According to MVS, Mo3Cr5 (P4/mmm) has a near-Fermi-level density of states (DOS, window half-width ≈ 0.2 eV) of 0.649 states/eV per atom.
At the LDA level, Y₂Mn₃OsSi₄ (P-4m2) shows a near-Fermi-level density of states (DOS, window half-width ≈ 0.2 eV) of 0.490 states/eV per atom, a spin polarisation of the electronic states near the Fermi level of -13.30 % and a largest atomic spin magnetic moment of 2.219 μ_B.
According to LDA, cubic perovskite barium bismuthate (pressure: 6 GPa) has a near-Fermi-level density of states (DOS, window half-width ≈ 0.2 eV) of 0.148 states/eV per atom.
According to revTPSS, TiCu₂Al (P6₃/mmc) ((0001) biaxial strain, ε = -1.5%) has a near-Fermi-level density of states (DOS, window half-width ≈ 0.2 eV) of 0.447 states/eV per atom.
According to SCAN+rVV10, Fe₃Al₂B₂ (Cmmm) has a near-Fermi-level density of states (DOS, window half-width ≈ 0.2 eV) of 0.371 states/eV per atom, a spin polarisation of the electronic states near the Fermi level of 52.67 % and a largest atomic spin magnetic moment of 1.347 μ_B.
At the HSE03+SOC level, TiRh₂Al₅ (Cm) (under uniaxial strain of -0.8% in the [001] direction) shows a near-Fermi-level density of states (DOS, window half-width ≈ 0.2 eV) of 0.410 states/eV per atom.
According to PBEsol, ZrAgGe (P4/nmm) has a near-Fermi-level density of states (DOS, window half-width ≈ 0.2 eV) of 0.379 states/eV per atom.
At the r2SCAN level, zinc germanium arsenide (ZnGeAs₂) (R3m) shows a near-Fermi-level density of states (DOS, window half-width ≈ 0.2 eV) of 0.129 states/eV per atom.
At the r2SCAN level, CoCu (Pmma) (pressure: 20 GPa) shows a near-Fermi-level density of states (DOS, window half-width ≈ 0.2 eV) of 0.596 states/eV per atom, a mean carrier speed at the Fermi energy of 3.925 10⁵ m/s, a spin polarisation of the electronic states near the Fermi level of -52.24 %, an arithmetic mean of the Voigt and Reuss shear moduli of 58.99 GPa, a polycrystalline Young's modulus (Hill) of 165.0 GPa and a largest atomic spin magnetic moment of 1.882 μ_B.
According to r²SCAN+SOC, HfCoGa2 (Cmcm) (-1% biaxial strain in the (100) plane) has a near-Fermi-level density of states (DOS, window half-width ≈ 0.2 eV) of 0.431 states/eV per atom.
At the rMS-RPBEl level, Ti₂Ru₇ (Fmmm) shows a near-Fermi-level density of states (DOS, window half-width ≈ 0.2 eV) of 1.233 states/eV per atom.
At the HSEsol level, BaIrGe (P4/nmm) shows a near-Fermi-level density of states (DOS, window half-width ≈ 0.2 eV) of 0.553 states/eV per atom.
According to r2SCAN, La₃Ga₄Sn₂ (C2/m) has a near-Fermi-level density of states (DOS, window half-width ≈ 0.2 eV) of 0.337 states/eV per atom.
According to r²SCAN+rVV10, LaSn (Pm-3m) has a near-Fermi-level density of states (DOS, window half-width ≈ 0.2 eV) of 1.305 states/eV per atom and a mean carrier speed at the Fermi energy of 4.048 10⁵ m/s.
According to r2SCAN, UAl2 (Fd-3m) (+3% uniaxial strain along [001], other dimensions held) has a near-Fermi-level density of states (DOS, window half-width ≈ 0.2 eV) of 1.463 states/eV per atom, a spin polarisation of the electronic states near the Fermi level of 64.37 %, a largest atomic spin magnetic moment of 2.577 μ_B, a strain energy of 9.344 meV atom⁻¹ and a σ (uniaxial, tension positive) of 5.145 GPa.
At the rev-vdW-DF2 level, ZrAu₃ (Pmmn) shows a near-Fermi-level density of states (DOS, window half-width ≈ 0.2 eV) of 0.511 states/eV per atom.
According to LDA, LaPt₄In (Cmmm) has a near-Fermi-level density of states (DOS, window half-width ≈ 0.2 eV) of 0.399 states/eV per atom.
According to PBEsol, Ta₅Cr₃ (P4/mmm) has a near-Fermi-level density of states (DOS, window half-width ≈ 0.2 eV) of 1.128 states/eV per atom, an arithmetic mean of the Voigt and Reuss shear moduli of 51.63 GPa, a polycrystalline Young's modulus (Hill) of 143.9 GPa, a c11 of 357.8 GPa, a c12 of 154.9 GPa and a c13 of 165.3 GPa.
According to rMS-RPBEl, ZrW₂S₄Se₂ (P-3m1) has a near-Fermi-level density of states (DOS, window half-width ≈ 0.2 eV) of 0.272 states/eV per atom.
At the LAK level, CuTi₂Sb₃ (P-4m2) (shear strain of +5.4% between the [100] and [001] directions) shows a near-Fermi-level density of states (DOS, window half-width ≈ 0.2 eV) of 0.661 states/eV per atom.
According to PBEsol, YHf₂Co₃ (P4/mmm) (remark: doubtful) has a near-Fermi-level density of states (DOS, window half-width ≈ 0.2 eV) of 0.817 states/eV per atom, a largest atomic spin magnetic moment of 0.682 μ_B, a MAE (positive for easy axis) of -0.033 meV atom⁻¹ and a local orbital moment on the most magnetic species of 0.039 μ_B.
At the PBEsol level, CaRhCoP₂ (I-4m2) (pressure: 4 GPa) shows a near-Fermi-level density of states (DOS, window half-width ≈ 0.2 eV) of 0.631 states/eV per atom, a spin polarisation of the electronic states near the Fermi level of 7.17 % and a largest atomic spin magnetic moment of 0.312 μ_B.
According to r2SCAN, Ga₃AlNSb₃ (R3m) has a near-Fermi-level density of states (DOS, window half-width ≈ 0.2 eV) of 0.135 states/eV per atom.
According to PBEsol, IrCo₄ (C2/m) (under uniaxial strain of -1.6% in the [100] direction) has a near-Fermi-level density of states (DOS, window half-width ≈ 0.2 eV) of 1.514 states/eV per atom, a spin polarisation of the electronic states near the Fermi level of -17.45 %, a largest atomic spin magnetic moment of 1.477 μ_B, a strain energy of 3.636 meV atom⁻¹ and a σ (uniaxial, tension positive) of -6.277 GPa.